First-principles data

Compound  Method  Remark  Energy per unit area to separate the interface into unrelaxed slabs [J/m^2]  Interface distance d [angstrom]  Work function Φ of the contact [eV]  Shift of the vacuum level caused by the 2D overlayer [eV]
Ta(110)/1L-Sb2Te3 junction  r2SCAN+rVV10  the sheet didn't stay whole  3.82  2.21  4.90  -0.460
VS2/1L-antimonene junction  r2SCAN+rVV10  -  0.308  3.23  5.67  -0.808
TaS2/1L-PtSe2 junction  r2SCAN+rVV10  -  0.301  3.25  6.14  -0.415
RuAl(110)/1L-PdSe2 junction  r2SCAN+rVV10  the sheet didn't stay whole  4.39  2.11  4.84  0.322
IrTe2/1L-SnSe junction  r2SCAN+rVV10  -  0.412  3.21  5.12  -0.481
monolayer MoSe2 on Td-WTe2  r2SCAN+rVV10  -  0.274  3.49  4.59  0.0837
monolayer WSSe (Se side down) on TiSe2  r2SCAN+rVV10  -  0.285  3.47  5.52  0.403
Mg(0001)/1L-antimonene junction  r2SCAN+rVV10  -  0.469  2.79  3.93  0.232
TaS2/1L-MoSi2N4 junction  r2SCAN+rVV10  -  0.322  3.30  6.13  -0.682
Co(10-10)/1L-MoSSe (Se side down) junction  r2SCAN+rVV10  -  1.10  2.23  4.83  0.302
VS2/1L-PdSe2 junction  r2SCAN+rVV10  -  0.291  3.11  5.67  -0.294
TaSe2/1L-WS2 junction  r2SCAN+rVV10  -  0.304  3.38  5.62  -0.125
monolayer WSi2N4 on TaS2  r2SCAN+rVV10  -  0.335  3.31  6.12  -0.916
monolayer SnSe on RuAl(110)  r2SCAN+rVV10  the sheet didn't stay whole  3.01  2.21  4.86  -0.518
Al(100)/1L-MoTe2 junction  r2SCAN+rVV10  -  0.423  3.26  4.40  -0.0356
monolayer MoSe2 on Pb(111)  r2SCAN+rVV10  -  0.441  3.31  3.77  0.508
Tl(10-10)/1L-SnS2 junction  r2SCAN+rVV10  -  0.544  2.67  3.69  1.42
Al(111)/1L-WSi2N4 junction  r2SCAN+rVV10  -  0.323  3.53  4.13  -0.473
Au(111)/1L-PbI2 junction  r2SCAN+rVV10  -  0.395  3.08  5.19  -0.789
NiTe2/1L-ZrS3 junction  r2SCAN+rVV10  -  0.294  3.46  4.65  0.190
Ca2N/1L-GeSe junction  r2SCAN+rVV10  the sheet didn't stay whole  2.41  2.52  3.61  0.480
Pb(110)/1L-PdSe2 junction  r2SCAN+rVV10  -  0.524  2.60  3.78  0.682
Ru(10-11)/1L-PtTe2 junction  r2SCAN+rVV10  the sheet didn't stay whole  2.01  2.23  5.12  -0.407
Cr(110)/1L-Bi2Te3 junction  r2SCAN+rVV10  the sheet didn't stay whole  3.39  2.17  4.90  -0.480
IrTe2/1L-WSe2 junction  r2SCAN+rVV10  -  0.330  3.43  5.09  -0.381
RuO2(110)/1L-GeS junction  r2SCAN+rVV10  the sheet didn't stay whole  1.83  1.61  5.48  -0.766
monolayer SnSe2 on NbS2  r2SCAN+rVV10  -  0.258  3.31  6.29  -0.251
Nb2CS2/1L-MoSSe (Se side down) junction  r2SCAN+rVV10  -  0.375  3.20  5.78  0.316
Pt(111)/1L-ZrSe2 junction  r2SCAN+rVV10  the sheet didn't stay whole  1.37  2.41  5.83  -0.710
monolayer PtTe2 on AuIn2(111)  r2SCAN+rVV10  -  0.612  2.69  4.19  0.312
Mg(0001)/1L-PbI2 junction  r2SCAN+rVV10  -  0.193  3.67  3.91  -0.0565
Ag(100)/1L-MoSi2N4 junction  r2SCAN+rVV10  -  0.434  3.08  4.29  -0.685